DFT results

With DFT (PBE), we obtain for the Y-Au-Ga compound YAuGa (Pnma) (wavelength: 633, thickness: 10) a minimum ħω_p over polarizations of 3.72 eV, a reflectivity at 633 nm of 51 %, a localized surface plasmon resonance quality factor −ε<sub>1</sub>/ε<sub>2</sub> at 633 nm of 0.15, a CIE 1976 lightness (L*) of 74, an a* of 2 and a b* component in CIE L*a*b* color space of 5.
With HSE06 hybrid DFT, we obtain for MgIn2Se4 (I-4) a calculated energy gap of 2.30 eV.
With r2SCAN+rVV10 with independent particles and r2SCAN+rVV10's gap, where absorption reaches 1 per μm, we obtain for InSiTe3 (P-31m) (remark: by direct transitions alone, 0.65 eV above the indirect gap) an optical absorption edge taken at α = 1 μm⁻¹ of 1.30 eV.
Calculations on the Ti-Mo-Zn compound Ti<sub>4</sub>Mo<sub>3</sub>Zn (Im-3m) with DFT (PBE) yield a V/N of 15.7 Å³/atom.
With r2SCAN meta-GGA, we obtain for the La-Mg-Ni-In compound LaMg<sub>2</sub>NiIn<sub>2</sub> (Cmcm) a V/N of 22.6 Å³/atom.
With r2SCAN meta-GGA, we obtain for the Zr-Be compound Zr<sub>2</sub>Be (I4/mcm) a V/N of 18.0 Å³/atom.
With r2SCAN meta-GGA, we obtain for LiCaFeAs2 (P4/nmm) a highest magnetic moment on any atom of 2.38 Bohr magnetons, a magnetic polarization J of 0.00 T, an absolute DOS spin polarization at E<sub>F</sub> of 0.0 % and an energy change from FM to the most stable non-FM ordering of -30 meV per magnetic atom.
Calculations on RuCu<sub>2</sub>AlSi (ruthenium copper aluminum silicide) (P4/mmm) with r2SCAN meta-GGA yield a V/N of 12.4 Å³/atom.
With r2SCAN meta-GGA, we obtain for Ir6GeP2 (Immm) a localized surface plasmon resonance quality factor −ε<sub>1</sub>/ε<sub>2</sub> at 800 nm of 3.42, a reflectivity at 800 nm of 89 %, a visible light transmittance of a film 10 nm thick of 46 % and an absolute reflectance anisotropy between polarizations at 800 nm of 1 points.
With r2SCAN+rVV10, we obtain for the Cs-Au compound Cs<sub>2</sub>Au (I4/mmm) a V/N of 56.3 Å³/atom.
Calculations on MoTe (P63/m) with r2SCAN+rVV10, from the Fermi surface yield a mean plasma frequency of 0.80 eV.
With r2SCAN meta-GGA, we obtain for K<sub>2</sub>ZrSb<sub>2</sub>O<sub>6</sub> (R-3m) a density ρ of 4.32 g/cm3 and an E<sub>coh</sub> per atom of 4.81 eV per atom.
Calculations on filled Re3B-type V<sub>3</sub>PN with r2SCAN meta-GGA yield a density ρ of 5.99 g/cm3, an energy relative to competing phases of 17 meV/atom, an E<sub>coh</sub> per atom of 5.49 eV per atom and a DOS(E<sub>F</sub>) of 0.63 per eV per atom.
With r2SCAN meta-GGA, we obtain for ordered Mg<sub>0.125</sub>Hg<sub>0.25</sub>Cd<sub>0.375</sub>Zn<sub>0.25</sub> (Amm2) a density ρ of 9.24 g/cm3, an energy relative to competing phases of 92 meV/atom, an E<sub>coh</sub> per atom of 1.07 eV per atom and a DOS(E<sub>F</sub>) of 0.27 per eV per atom.
With r2SCAN meta-GGA, we obtain for the Lu-Pa-Pt compound LuPaPt<sub>4</sub> (I4mm) a 300 K resistivity of 8-nm-wide square nanowires calculated with the r²SCAN functional of 20.4 micro-ohm cm.
Calculations on Li<sub>2</sub>ThSb<sub>2</sub> (lithium thorium antimonide) (P-3m1) (temperature: 300, grain: 50) with Boltzmann equation in PET-MAD, on a structure that the potential relaxed and DFT didn't yield a ratio of coherences' conductivity κ<sub>C</sub> to total lattice thermal conductivity at 300 K (Boltzmann equation, machine-learned force field) of 1 %, a relative weight of the four-phonon channel in the scattering of phonons that carry heat, from MLIP-based Boltzmann transport at 300 K of 15 %, a Λ at κ<sub>cum</sub>/κ<sub>L</sub> = 0.5 (MLP-based phonon BTE, 300 K) of 59.6 nm and an average lattice thermal conductivity at 300 K for a grain size of 50 nm (BTE, machine-learning potential) of 2.51 W/mK.
Calculations on NbP<sub>4</sub> (niobium phosphide) (C2/c) with a learned potential, at 300 K with vibrations, on a structure that the potential relaxed and DFT didn't yield a finite-temperature volume V at 300 K (MLIP, vibrations included) of 17.18 Å³/atom.
Calculations on SrAu<sub>2</sub>GeS<sub>4</sub> (I222) with PBE, averaged at 300 K yield a ⟨m<sub>h</sub>*⟩ of 0.72 m₀.
Calculations on NbAl<sub>2</sub>B<sub>6</sub> (niobium aluminum boride) (P6/mmm) with r2SCAN meta-GGA yield a room-temperature resistivity of 9.3 micro-ohm cm.
Calculations on NaBaCo2O4 (I-4) with r2SCAN+U yield a density ρ of 4.98 g/cm3 and an energy relative to competing phases of 67 meV/atom.
Calculations on TaO(PO<sub>4</sub>) (Pnma) with r2SCAN with independent particles and HSE06's gap, at 589 nm yield a birefringence at 589 nm (if below the direct band gap) of 0.059 and an index of refraction at λ = 589 nm (if hν is below the direct bandgap) of 1.83.
With r2SCAN+D4, averaged at 300 K, we obtain for Mo<sub>2</sub>BTeSe<sub>4</sub> (P3m1) a ⟨m<sub>h</sub>*⟩ of 1.20 m₀.
Calculations on KDyTi<sub>2</sub>O<sub>6</sub> (potassium dysprosium titanium oxide) (Pmc2<sub>1</sub>) with r2SCAN meta-GGA yield a ΔE<sub>f</sub> of -3.33 eV per atom.
Calculations on Ba<sub>2</sub>CaWO<sub>6</sub> (barium calcium tungsten oxide) (R-3) with r2SCAN meta-GGA yield a net magnetic moment μ of 0.00 μ_B/atom.